formula  case  functional  remark  result
*Ti(CH₂)Cl₃ → *TiCl₃ + *CH₂ on the Al-terminated (110) facet of Al₃Ti  -  optB88-vdW//rev-vdW-DF2  this method puts whole depositions too far uphill  ΔE_rxn (species adsorbed separately) 0.07 eV
Si₀.₅Ge₀.₅(100)-(2×1) with its dimer atoms each bearing one H  etch step (*Ge)(*GeH)(*Si)SiH + H(g) → (*Ge)(*Si)SiH2 + *GeH• (H• breaking the Si-Ge dimer bond, from the Si side), starting geometry around one Si atom: bonds of 1.49 Å (Si-H), 2.36 Å (Si-Si), 2.40 and 2.45 Å (Si-Ge), in a cell of 1.22 nm²  RPBE//r2SCAN+rVV10  not checked against measurements; one random arrangement of the alloy  energy of the product relative to the separated reactants -1.32 eV
reaction Zn(Me-amd)(C2H5)* → Zn(C2H5)* + Me-amd* on Ir(111)  Me-amd: N,N'-dimethylacetamidinate  RPBE//rev-vdW-DF2  this method puts whole depositions too far uphill  ΔE_rxn (species adsorbed separately) -1.15 eV
adsorbate-free Mo(110)  reaction F* + SiMe3* → SiMe3F (ligand's removal by a reducing agent's fragment; following SiMe3F → SiMe3* + F*; the grafted Si is bonded to three Mo of the surface), lateral cell area of 1.12 nm²  r2SCAN+rVV10  not checked against measurements  ΔE to the non-interacting products (reaction energy) 1.41 eV; pre-desorption reaction energy (to adsorbed products) 0.72 eV; desorption energy of the gaseous product 0.69 eV
bare Ru(0001)  reaction Ru(acac)2(CO)2 → C12H13O6Ru* + H* (by C-H scission; Ru(acac)2(CO)2 = bis(acetylacetonato)dicarbonylruthenium), 1.57 nm² cell  r2SCAN+rVV10  not checked against measurements  reaction energy from the separated reactants to the adsorbed products, with the surface annealed -4.40 eV
amorphous SiO₂ surface with an OH density of 4.1 nm⁻²  reaction O-H* + Ru(dmpd)2 → O-Ru(dmpd)* + Hdmpd (Ru(dmpd)2 = bis(2,4-dimethylpentadienyl)ruthenium) at a full inhibitor layer of bis(dimethylamino)dimethylsilane (bound by SiMe2(NMe2)2 + H* → SiC4H12N* + C2H7N; 2.1 per nm²), slab cell with a surface area of 1.45 nm²  optB88-vdW//r2SCAN+rVV10  not checked against measurements; one patch of a glass that a learned potential made; the slab has a lower form  reaction energy to the adsorbed products, relative to the separated reactants 0.28 eV
Si(100)-(2×1), with one H on each dimer atom  etch step F2(g) → F (on a further Si) + F (on its neighbour Si), with the surface's Si-Si and Si-Si parted (the first reaction of F2 near the Si-Si back bond of (*Si)2(*SiH)SiH), 1.18 nm² cell  r2SCAN+rVV10  not checked against measurements  energy of the product relative to the separated reactants -6.03 eV
reaction SiF* → F* + Si* on Si-terminated C49-TiSi2(021) (axes a < c < b)  -  r2SCAN+rVV10//rev-vdW-DF2  not checked against measurements  ΔE_rxn (species adsorbed separately) 0.20 eV